Simulation summary

Compound, Space group, Method, Result
Y₃RuCu, Pmmn, r2SCAN, energy of formation -0.22 eV per atom
KMgVF₆, Imma, r²SCAN+U shifted to the HSE06 gap, refractive index at long wavelengths 1.40; electronic permittivity 1.97; refractive index at 589 nm 1.41; birefringence at long wavelengths 0.024; birefringence at 589 nm 0.025; Abbe number 77
KNa2RuCl6, R3, r²SCAN+rVV10, mean electron mass 47.00 electron masses
K3Ce2NpN6, C2/m, r2SCAN, electron mass (at 4° from the normal to the ab plane) 19 m_e; electron mass (at 4° from a) 43 m_e
C₈H₁₅AlN₄O₈P₂, P-1, r²SCAN+rVV10, elastic constant (C45) -0.8 GPa; elastic constant (C46) 2.9 GPa; elastic constant (C56) -3.4 GPa
Na₃Tl₃SrI₈, R-3m, r²SCAN+rVV10, "electrons per atom (filled shells, Tl 6s) 2.0; band centre from the valence band top (filled shells, Tl 6s) -4.03 eV; electrons per atom (filled shells, Tl 6p) 0.9; electrons per atom (filled shells, I 5p) 5.5; band centre from the valence band top (filled shells, I 5p) -1.57 eV"
AgCu₂F₅, P2₁/m, r²SCAN+U, field gradient Vzz (Ag) 2.79 ×10²¹ V/m²; field gradient's asymmetry (Ag) 0.17; field gradient Vzz (Cu) -22.2 ×10²¹ V/m²; field gradient's asymmetry (Cu) 0.58; quadrupole coupling size (Cu) 118 MHz; highest NQR line (Cu) 62.3 MHz
C₃₀H₂₆Co₃O₁₆, P-1, r²SCAN+rVV10, "electrons per atom (filled shells, O 2p) 4.8; band centre from the valence band top (filled shells, O 2p) -5.20 eV"
Cs₂CuAl₃F₁₂, R-3m, r²SCAN shifted to the HSE06 gap, onset of direct absorption at 1 per μm 5.82 eV; theoretical onset above band gap 2.02 eV; onset of direct absorption at 10 per μm 10.18 eV; direct absorption at 589 nm 0.00 per μm; efficiency of an ideal solar cell 0.5 μm thick by direct absorption 0.0 %
RbKSb₂O₄, C2, r2SCAN, distance to the next valence band 0.96 eV
Sr₂Zn₃Al₄Ge, P-4m2, r2SCAN, field gradient Vzz (Sr) -2.34 ×10²¹ V/m²; field gradient's asymmetry (Sr) 0.89; quadrupole coupling size (Sr) 17.2 MHz; highest NQR line (Sr) 2.68 MHz; field gradient Vzz (Ge) -7.44 ×10²¹ V/m²; field gradient's asymmetry (Ge) 0.00
Ag₃VTe₄, Pmn2₁, r²SCAN+rVV10, mean Bader basin volume (Ag) 24.6 Å³; mean Bader basin volume (V) 13.1 Å³; mean Bader basin volume (Te) 38.5 Å³